DFT results

Sn3Se4 in C2/m, (001) surface, 18.6 Å film by r²SCAN => calculated band gap Eg 0.00 eV